calcium ferrite (Cmcm, #63), at 300 kelvin; r²SCAN+U; lattice thermal conductivity (a) 7.2 W/(m K); lattice thermal conductivity (b) 5.9 W/(m K); lattice thermal conductivity (c) 6.0 W/(m K)
BaPdRhO6 (P312, #149), at 300 kelvin; DFT-r2SCAN; lattice thermal conductivity within one 100 nm grain (a) 5.7 W/(m K); lattice thermal conductivity within one 100 nm grain (b) 5.7 W/(m K); lattice thermal conductivity within one 100 nm grain (c) 2.2 W/(m K)
Ag2CdGeTe3Se (Cm), electrons; HSE06+SOC; highest power factor over relaxation time (with a coefficient of at least 100 microvolt per K, 300 K) 1.1 ×10¹⁰ W/(m K² s); highest power factor over relaxation time (with a coefficient of at least 100 microvolt per K, 600 K) 9.2 ×10¹⁰ W/(m K² s)
ordered Mg0.5Hg0.5S (I-42d, #122); DFT-r2SCAN; largest longitudinal e 0.48 C/m²; largest longitudinal d 9.1 pC/N; largest shear d 16.7 pC/N; size of hydrostatic d 0.0 pC/N; largest longitudinal g 82.2 mV m/N; largest thickness coupling k2 2.3 %